With GGA-PBEsol, we obtain for Hf₃Pt₂NiAl₃ in P6̄2m a frequency of the lowest Γ-point optical mode (negative values denote imaginary frequencies) of 102.3 cm⁻¹.

Calculations on TiNb₁₀ in C2/m with GGA-PBEsol yield a frequency of the lowest Γ-point optical mode (negative values denote imaginary frequencies) of 91.40 cm⁻¹.

Calculations on Ta2NbMo3 in P4/mmm with PET-OMat-S (machine-learned potential) yield a frequency of the lowest Γ-point optical mode (negative values denote imaginary frequencies) of 66.63 cm⁻¹.

Calculations on Hf₅Fe₄Zn in P4/mmm with PET-OMat-S (machine-learned potential) yield a frequency of the lowest Γ-point optical mode (negative values denote imaginary frequencies) of 40.43 cm⁻¹.

With MACE-MPA-0 (machine-learned potential), we obtain for TiVMoCo in P4mm a frequency of the lowest Γ-point optical mode (negative values denote imaginary frequencies) of 120.6 cm⁻¹.

Calculations on TiFeSi in Pnma with GGA-PBEsol yield a frequency of the lowest Γ-point optical mode (negative values denote imaginary frequencies) of 125.1 cm⁻¹.

With GGA-PBEsol, we obtain for AgCu in P4/mmm a frequency of the lowest Γ-point optical mode (negative values denote imaginary frequencies) of 45.96 cm⁻¹.

With EAM (force field), we obtain for CoCu₂ in P6̄m2 a frequency of the lowest Γ-point optical mode (negative values denote imaginary frequencies) of 54.10 cm⁻¹.

Calculations on MgLa₃Y₂ in P4/mmm with MACE-MPA-0 (machine-learned potential) yield a frequency of the lowest Γ-point optical mode (negative values denote imaginary frequencies) of 50.19 cm⁻¹.

With MACE-MPA-0 (machine-learned potential), we obtain for W₄Mo₂C₃ in Cm a frequency of the lowest Γ-point optical mode (negative values denote imaginary frequencies) of 91.31 cm⁻¹.

With GGA-PBEsol, we obtain for Fe2PtAu in P4/mmm a frequency of the lowest Γ-point optical mode (negative values denote imaginary frequencies) of 73.77 cm⁻¹.

Calculations on IrNiSn₄ in P4/mmm with GGA-PBEsol yield a frequency of the lowest Γ-point optical mode (negative values denote imaginary frequencies) of 81.25 cm⁻¹.

With GGA-PBEsol, we obtain for TaW₃ in Immm a frequency of the lowest Γ-point optical mode (negative values denote imaginary frequencies) of 147.2 cm⁻¹.

With MACE-MPA-0 (machine-learned potential), we obtain for Cr₂CoC in Pnma a frequency of the lowest Γ-point optical mode (negative values denote imaginary frequencies) of 113.3 cm⁻¹.

Calculations on ScPtPdZn in I-4m2 with PET-OMAD-S (machine-learned potential) yield a frequency of the lowest Γ-point optical mode (negative values denote imaginary frequencies) of 114.4 cm⁻¹.

Calculations on BaAg₂Al in P6₃/mmc with MACE-MPA-0 (machine-learned potential) yield a frequency of the lowest Γ-point optical mode (negative values denote imaginary frequencies) of 37.32 cm⁻¹.

With GGA-PBEsol, we obtain for TaCo₂NiSi₅ in P3m1 a frequency of the lowest Γ-point optical mode (negative values denote imaginary frequencies) of 83.67 cm⁻¹.

Calculations on ScRu₄Sn₃ in I4/mmm with GGA-PBEsol yield a frequency of the lowest Γ-point optical mode (negative values denote imaginary frequencies) of 131.8 cm⁻¹.

Calculations on Mn₂Fe₅ in P1̄ with MEAM (force field) yield a frequency of the lowest Γ-point optical mode (negative values denote imaginary frequencies) of 110.6 cm⁻¹.

With GGA-PBEsol, we obtain for Hf₃PtCu₂Zn₃ in P6̄2m a frequency of the lowest Γ-point optical mode (negative values denote imaginary frequencies) of 91.25 cm⁻¹.

Calculations on Cs₂PbF₆ in P3̄m1 with PET-MAD-S 1.6 (machine-learned potential) yield a frequency of the lowest Γ-point optical mode (negative values denote imaginary frequencies) of 60.06 cm⁻¹.

Calculations on ScCu₂Si in Cmcm with GGA-PBEsol yield a frequency of the lowest Γ-point optical mode (negative values denote imaginary frequencies) of 107.6 cm⁻¹.

With GGA-PBEsol, we obtain for YCu₄As₂ in P4₂/mnm a frequency of the lowest Γ-point optical mode (negative values denote imaginary frequencies) of 79.78 cm⁻¹.

With GGA-PBEsol, we obtain for Au6CuSn12 in R-3 a frequency of the lowest Γ-point optical mode (negative values denote imaginary frequencies) of 41.43 cm⁻¹.